Calculated properties

When orthorhombic CaGe₂O₅ is calculated with HSE06, the n-type Fermi surface complexity factor Nv*K* from HSE06 is 1, the HSE06 conduction-band effective mass in the light-mass direction is 0.32 mₑ, the effective mass m* of electrons along the axis of largest mass from the HSE06 hybrid functional is 0.36 mₑ, the HSE06 minimum direct CB1–CB2 splitting near the CBM is 2.17 eV, the assured electron Fermi-surface complexity factor Nv*K* at the HSE06 level is 1 and the assured electron DOS mass mde calculated with the HSE06 hybrid functional is 0.33 mₑ.
When MgCd₄O₅ in I4̄, tetragonal is calculated with HSE06, the n-type Fermi surface complexity factor Nv*K* from HSE06 is 0.9, the HSE06 conduction-band effective mass in the light-mass direction is 0.23 mₑ, the effective mass m* of electrons along the axis of largest mass from the HSE06 hybrid functional is 0.24 mₑ, the assured electron Fermi-surface complexity factor Nv*K* at the HSE06 level is 0.9 and the assured electron DOS mass mde calculated with the HSE06 hybrid functional is 0.23 mₑ.
We ran HSE06 on SrSO₄ in Cmcm, orthorhombic and found that its n-type Fermi surface complexity factor Nv*K* from HSE06 is 1, its HSE06 conduction-band effective mass in the light-mass direction is 0.49 mₑ, its effective mass m* of electrons along the axis of largest mass from the HSE06 hybrid functional is 0.54 mₑ, its HSE06 minimum direct CB1–CB2 splitting near the CBM is 2.07 eV, its assured electron Fermi-surface complexity factor Nv*K* at the HSE06 level is 1 and its assured electron DOS mass mde calculated with the HSE06 hybrid functional is 0.51 mₑ.
We ran HSE06 on MgGaAlON₂ in Cmc2₁, orthorhombic and found that its n-type Fermi surface complexity factor Nv*K* from HSE06 is 1, its HSE06 conduction-band effective mass in the light-mass direction is 0.27 mₑ, its effective mass m* of electrons along the axis of largest mass from the HSE06 hybrid functional is 0.28 mₑ, its HSE06 minimum direct CB1–CB2 splitting near the CBM is 2.48 eV, its assured electron Fermi-surface complexity factor Nv*K* at the HSE06 level is 1 and its assured electron DOS mass mde calculated with the HSE06 hybrid functional is 0.27 mₑ.
When Mg₃Be₈Al₆Ge₂N₁₆ in P3̄m1, trigonal is calculated with HSE06, the n-type Fermi surface complexity factor Nv*K* from HSE06 is 1.2, the HSE06 conduction-band effective mass in the light-mass direction is 0.30 mₑ, the effective mass m* of electrons along the axis of largest mass from the HSE06 hybrid functional is 0.93 mₑ, the HSE06 minimum direct CB1–CB2 splitting near the CBM is 0.56 eV, the assured electron Fermi-surface complexity factor Nv*K* at the HSE06 level is 1.2 and the assured electron DOS mass mde calculated with the HSE06 hybrid functional is 0.43 mₑ.
We ran HSE06 on BeGeN₂ in Pna2₁, orthorhombic and found that its n-type Fermi surface complexity factor Nv*K* from HSE06 is 1, its HSE06 conduction-band effective mass in the light-mass direction is 0.33 mₑ, its effective mass m* of electrons along the axis of largest mass from the HSE06 hybrid functional is 0.42 mₑ, its HSE06 minimum direct CB1–CB2 splitting near the CBM is 1.31 eV, its assured electron Fermi-surface complexity factor Nv*K* at the HSE06 level is 1 and its assured electron DOS mass mde calculated with the HSE06 hybrid functional is 0.37 mₑ.
We ran HSE06 on MgHfO₃ in R3c, rhombohedral and found that its n-type Fermi surface complexity factor Nv*K* from HSE06 is 0.9, its HSE06 conduction-band effective mass in the light-mass direction is 0.79 mₑ, its effective mass m* of electrons along the axis of largest mass from the HSE06 hybrid functional is 1.03 mₑ, its HSE06 minimum direct CB1–CB2 splitting near the CBM is 0.22 eV, its assured electron Fermi-surface complexity factor Nv*K* at the HSE06 level is 0.9 and its assured electron DOS mass mde calculated with the HSE06 hybrid functional is 0.57 mₑ.
When β-Ga₂O₃ in C2/m, monoclinic is calculated with HSE06, the n-type Fermi surface complexity factor Nv*K* from HSE06 is 1, the HSE06 conduction-band effective mass in the light-mass direction is 0.27 mₑ, the effective mass m* of electrons along the axis of largest mass from the HSE06 hybrid functional is 0.28 mₑ, the assured electron Fermi-surface complexity factor Nv*K* at the HSE06 level is 1, the assured electron DOS mass mde calculated with the HSE06 hybrid functional is 0.27 mₑ and the min[E_CB2(k) − E_CB1(k)] for k near the CBM (HSE06, up to 5 eV) is 3.39 eV.
We ran HSE06 on Ga₅IrSi₃O₁₅ in P1̄, triclinic and found that its n-type Fermi surface complexity factor Nv*K* from HSE06 is 1, its HSE06 conduction-band effective mass in the light-mass direction is 0.36 mₑ, its effective mass m* of electrons along the axis of largest mass from the HSE06 hybrid functional is 0.45 mₑ, its HSE06 minimum direct CB1–CB2 splitting near the CBM is 0.97 eV, its assured electron Fermi-surface complexity factor Nv*K* at the HSE06 level is 1 and its assured electron DOS mass mde calculated with the HSE06 hybrid functional is 0.40 mₑ.
We ran HSE06 on Mg₇Zn₅O₁₂ in P4/mmm, tetragonal and found that its n-type Fermi surface complexity factor Nv*K* from HSE06 is 1, its HSE06 conduction-band effective mass in the light-mass direction is 0.30 mₑ, its effective mass m* of electrons along the axis of largest mass from the HSE06 hybrid functional is 0.33 mₑ, its HSE06 minimum direct CB1–CB2 splitting near the CBM is 1.67 eV, its assured electron Fermi-surface complexity factor Nv*K* at the HSE06 level is 1 and its assured electron DOS mass mde calculated with the HSE06 hybrid functional is 0.31 mₑ.
We ran HSE06 on ZnGeO₃ in Pnma, orthorhombic and found that its n-type Fermi surface complexity factor Nv*K* from HSE06 is 1, its HSE06 conduction-band effective mass in the light-mass direction is 0.26 mₑ, its effective mass m* of electrons along the axis of largest mass from the HSE06 hybrid functional is 0.28 mₑ, its assured electron Fermi-surface complexity factor Nv*K* at the HSE06 level is 1, its assured electron DOS mass mde calculated with the HSE06 hybrid functional is 0.27 mₑ and its min[E_CB2(k) − E_CB1(k)] for k near the CBM (HSE06, up to 5 eV) is 3.03 eV.
When Al₄Ge₃O₁₂ in P2/m, monoclinic is calculated with HSE06, the n-type Fermi surface complexity factor Nv*K* from HSE06 is 1, the HSE06 conduction-band effective mass in the light-mass direction is 0.31 mₑ, the effective mass m* of electrons along the axis of largest mass from the HSE06 hybrid functional is 0.78 mₑ, the HSE06 minimum direct CB1–CB2 splitting near the CBM is 1.44 eV, the assured electron Fermi-surface complexity factor Nv*K* at the HSE06 level is 1 and the assured electron DOS mass mde calculated with the HSE06 hybrid functional is 0.44 mₑ.
We ran HSE06 on PbSnO3 in R-3 and found that its n-type Fermi surface complexity factor Nv*K* from HSE06 is 11.1, its HSE06 conduction-band effective mass in the light-mass direction is 1.10 mₑ, its effective mass m* of electrons along the axis of largest mass from the HSE06 hybrid functional is 1.40 mₑ, its HSE06 minimum direct CB1–CB2 splitting near the CBM is 0.41 eV, its assured electron Fermi-surface complexity factor Nv*K* at the HSE06 level is 6 and its assured electron DOS mass mde calculated with the HSE06 hybrid functional is 3.70 mₑ.
We ran HSE06 on Ga₄Ge₃O₁₂ in Pnma, orthorhombic and found that its n-type Fermi surface complexity factor Nv*K* from HSE06 is 1, its HSE06 conduction-band effective mass in the light-mass direction is 0.31 mₑ, its effective mass m* of electrons along the axis of largest mass from the HSE06 hybrid functional is 0.37 mₑ, its HSE06 minimum direct CB1–CB2 splitting near the CBM is 0.52 eV, its assured electron Fermi-surface complexity factor Nv*K* at the HSE06 level is 1 and its assured electron DOS mass mde calculated with the HSE06 hybrid functional is 0.32 mₑ.
We ran HSE06 on ZnSO4 in Pnma and found that its n-type Fermi surface complexity factor Nv*K* from HSE06 is 1, its HSE06 conduction-band effective mass in the light-mass direction is 0.45 mₑ, its effective mass m* of electrons along the axis of largest mass from the HSE06 hybrid functional is 0.52 mₑ, its HSE06 minimum direct CB1–CB2 splitting near the CBM is 1.91 eV, its assured electron Fermi-surface complexity factor Nv*K* at the HSE06 level is 1 and its assured electron DOS mass mde calculated with the HSE06 hybrid functional is 0.47 mₑ.
We ran HSE06 on Nd2Si3O9 in P63/mcm (remark: without spin-orbit coupling) and found that its n-type Fermi surface complexity factor Nv*K* from HSE06 is 1, its HSE06 conduction-band effective mass in the light-mass direction is 0.56 mₑ, its effective mass m* of electrons along the axis of largest mass from the HSE06 hybrid functional is 0.69 mₑ, its HSE06 minimum direct CB1–CB2 splitting near the CBM is 0.25 eV, its assured electron Fermi-surface complexity factor Nv*K* at the HSE06 level is 1 and its assured electron DOS mass mde calculated with the HSE06 hybrid functional is 0.62 mₑ.
When monoclinic SrC₂ is calculated with HSE06, the n-type Fermi surface complexity factor Nv*K* from HSE06 is 1.3, the HSE06 conduction-band effective mass in the light-mass direction is 0.37 mₑ, the effective mass m* of electrons along the axis of largest mass from the HSE06 hybrid functional is 1.49 mₑ, the assured electron Fermi-surface complexity factor Nv*K* at the HSE06 level is 1.3, the assured electron DOS mass mde calculated with the HSE06 hybrid functional is 0.58 mₑ and the min[E_CB2(k) − E_CB1(k)] for k near the CBM (HSE06, up to 5 eV) is 3.20 eV.
When inverse spinel Mg₂TiO₄ in Imma, orthorhombic is calculated with HSE06, the n-type Fermi surface complexity factor Nv*K* from HSE06 is 1.7, the HSE06 conduction-band effective mass in the light-mass direction is 0.79 mₑ, the effective mass m* of electrons along the axis of largest mass from the HSE06 hybrid functional is 11.82 mₑ, the HSE06 minimum direct CB1–CB2 splitting near the CBM is 0.62 eV, the assured electron Fermi-surface complexity factor Nv*K* at the HSE06 level is 1.6 and the assured electron DOS mass mde calculated with the HSE06 hybrid functional is 2.02 mₑ.
We ran HSE06 on CaAl3BO7 in C2 and found that its n-type Fermi surface complexity factor Nv*K* from HSE06 is 1, its HSE06 conduction-band effective mass in the light-mass direction is 0.44 mₑ, its effective mass m* of electrons along the axis of largest mass from the HSE06 hybrid functional is 0.50 mₑ, its HSE06 minimum direct CB1–CB2 splitting near the CBM is 2.06 eV, its assured electron Fermi-surface complexity factor Nv*K* at the HSE06 level is 1 and its assured electron DOS mass mde calculated with the HSE06 hybrid functional is 0.47 mₑ.
We ran HSE06 on cristobalite-type BAsO4 in I-4 and found that its n-type Fermi surface complexity factor Nv*K* from HSE06 is 1, its HSE06 conduction-band effective mass in the light-mass direction is 0.60 mₑ, its effective mass m* of electrons along the axis of largest mass from the HSE06 hybrid functional is 0.68 mₑ, its HSE06 minimum direct CB1–CB2 splitting near the CBM is 2.88 eV, its assured electron Fermi-surface complexity factor Nv*K* at the HSE06 level is 1 and its assured electron DOS mass mde calculated with the HSE06 hybrid functional is 0.63 mₑ.
We ran HSE06 on GaTaO₄ in I4₁md, tetragonal and found that its n-type Fermi surface complexity factor Nv*K* from HSE06 is 1.2, its HSE06 conduction-band effective mass in the light-mass direction is 0.51 mₑ, its effective mass m* of electrons along the axis of largest mass from the HSE06 hybrid functional is 1.62 mₑ, its HSE06 minimum direct CB1–CB2 splitting near the CBM is 0.81 eV, its assured electron Fermi-surface complexity factor Nv*K* at the HSE06 level is 1.2 and its assured electron DOS mass mde calculated with the HSE06 hybrid functional is 1.08 mₑ.
When Ca₄CdO₅ in I4/m, tetragonal is calculated with HSE06, the n-type Fermi surface complexity factor Nv*K* from HSE06 is 1, the HSE06 conduction-band effective mass in the light-mass direction is 0.41 mₑ, the effective mass m* of electrons along the axis of largest mass from the HSE06 hybrid functional is 0.44 mₑ, the HSE06 minimum direct CB1–CB2 splitting near the CBM is 2.64 eV, the assured electron Fermi-surface complexity factor Nv*K* at the HSE06 level is 1 and the assured electron DOS mass mde calculated with the HSE06 hybrid functional is 0.41 mₑ.
We ran HSE06 on BaNb₂O₆ in Pmma, orthorhombic and found that its n-type Fermi surface complexity factor Nv*K* from HSE06 is 4.8, its HSE06 conduction-band effective mass in the light-mass direction is 0.30 mₑ, its effective mass m* of electrons along the axis of largest mass from the HSE06 hybrid functional is 16.15 mₑ, its HSE06 minimum direct CB1–CB2 splitting near the CBM is 0.00 eV, its assured electron Fermi-surface complexity factor Nv*K* at the HSE06 level is 4.8 and its assured electron DOS mass mde calculated with the HSE06 hybrid functional is 1.85 mₑ.
When monoclinic InTaO₄ is calculated with HSE06, the n-type Fermi surface complexity factor Nv*K* from HSE06 is 2.2, the HSE06 conduction-band effective mass in the light-mass direction is 0.70 mₑ, the effective mass m* of electrons along the axis of largest mass from the HSE06 hybrid functional is 2.17 mₑ, the HSE06 minimum direct CB1–CB2 splitting near the CBM is 0.13 eV, the assured electron Fermi-surface complexity factor Nv*K* at the HSE06 level is 2.2 and the assured electron DOS mass mde calculated with the HSE06 hybrid functional is 1.82 mₑ.
We ran HSE06 on SnAs₂O₆ in P3̄1m, trigonal and found that its n-type Fermi surface complexity factor Nv*K* from HSE06 is 1, its HSE06 conduction-band effective mass in the light-mass direction is 0.32 mₑ, its effective mass m* of electrons along the axis of largest mass from the HSE06 hybrid functional is 0.37 mₑ, its HSE06 minimum direct CB1–CB2 splitting near the CBM is 2.15 eV, its assured electron Fermi-surface complexity factor Nv*K* at the HSE06 level is 1 and its assured electron DOS mass mde calculated with the HSE06 hybrid functional is 0.34 mₑ.
When Nd₂Bi₂Ti₃O₁₂ in Aea2, orthorhombic is calculated with HSE06 (remark: without spin-orbit coupling), the n-type Fermi surface complexity factor Nv*K* from HSE06 is 1.9, the HSE06 conduction-band effective mass in the light-mass direction is 0.47 mₑ, the HSE06 minimum direct CB1–CB2 splitting near the CBM is 0.34 eV, the assured electron Fermi-surface complexity factor Nv*K* at the HSE06 level is 1.9, the assured electron DOS mass mde calculated with the HSE06 hybrid functional is 1.25 mₑ and the min[E_CB2(k) − E_CB1(k)] for k near the CBM (HSE06, up to 5 eV) is 0.34 eV.
We ran HSE06 on Mg₃Be₈Al₆GeSiN₁₆ in P3m1, trigonal and found that its n-type Fermi surface complexity factor Nv*K* from HSE06 is 1.2, its HSE06 conduction-band effective mass in the light-mass direction is 0.48 mₑ, its effective mass m* of electrons along the axis of largest mass from the HSE06 hybrid functional is 1.49 mₑ, its HSE06 minimum direct CB1–CB2 splitting near the CBM is 0.14 eV, its assured electron Fermi-surface complexity factor Nv*K* at the HSE06 level is 1.2 and its assured electron DOS mass mde calculated with the HSE06 hybrid functional is 0.68 mₑ.
When CaGa₄O₇ in C2/c, monoclinic is calculated with HSE06, the n-type Fermi surface complexity factor Nv*K* from HSE06 is 1, the HSE06 conduction-band effective mass in the light-mass direction is 0.37 mₑ, the effective mass m* of electrons along the axis of largest mass from the HSE06 hybrid functional is 0.39 mₑ, the HSE06 minimum direct CB1–CB2 splitting near the CBM is 2.84 eV, the assured electron Fermi-surface complexity factor Nv*K* at the HSE06 level is 1 and the assured electron DOS mass mde calculated with the HSE06 hybrid functional is 0.38 mₑ.
When SrB₄O₇ in Pmn2₁, orthorhombic is calculated with HSE06, the n-type Fermi surface complexity factor Nv*K* from HSE06 is 0.9, the HSE06 conduction-band effective mass in the light-mass direction is 1.08 mₑ, the effective mass m* of electrons along the axis of largest mass from the HSE06 hybrid functional is 1.68 mₑ, the HSE06 minimum direct CB1–CB2 splitting near the CBM is 0.25 eV, the assured electron Fermi-surface complexity factor Nv*K* at the HSE06 level is 0.9 and the assured electron DOS mass mde calculated with the HSE06 hybrid functional is 1.19 mₑ.
When ZnScAlO4 in P2/m is calculated with HSE06, the n-type Fermi surface complexity factor Nv*K* from HSE06 is 1, the HSE06 conduction-band effective mass in the light-mass direction is 0.39 mₑ, the effective mass m* of electrons along the axis of largest mass from the HSE06 hybrid functional is 0.52 mₑ, the HSE06 minimum direct CB1–CB2 splitting near the CBM is 0.72 eV, the assured electron Fermi-surface complexity factor Nv*K* at the HSE06 level is 1 and the assured electron DOS mass mde calculated with the HSE06 hybrid functional is 0.43 mₑ.